{"compound": "Ge(111) with a single hydrogen atom chemisorbed on each first-layer germanium atom", "system": "etch step (*Ge)GeH3 → *GeH + GeH2(g) (GeH2 leaving; once the site has reacted with 2 H2), lateral cell size: 1.25 nm²", "method": "r2SCAN+rVV10", "remark": "may include the relief of strain in an etched pit", "interatomic distance between the newly bonded Ge and H atoms in the product [angstrom]": 1.53}